First-principles data

1. Bi3 Sb1 Se6, atomically thin sheet: LAK (remark: doubtful: it includes the strain energy of another functional's geometry) formation energy per atom -0.2 eV/atom
2. Li2SbNbO6 [R3]: revPBE formation energy per atom -1.9 eV/atom
3. TiZrSe4 [P-6m2]: DFT-LDA (remark: doubtful: it includes the strain energy of another functional's geometry) formation energy per atom -1.1 eV/atom
4. Fe3 Hf1 [R-3m]: DFT-LDA (remark: doubtful: it includes the strain energy of another functional's geometry) formation energy per atom 0.0 eV/atom
5. Cl3 Cs2 F3 Pt1 [Fmm2]: PET-MAD-S 1.6 (machine-learned potential) formation energy per atom -2.0 eV/atom
6. Mo3 Re1 S8 [P-6m2]: r2SCAN+D3(BJ) formation energy per atom -0.9 eV/atom
7. NbN [Fm-3m]: DFT (PBE) formation energy per atom -1.0 eV/atom [observed: NbN (ε, hexagonal, P63/mmc): formation enthalpy = -236.6 kJ/mol]
8. P4 Re2 Ta1 W1 [Amm2]: AM05 formation energy per atom -0.5 eV/atom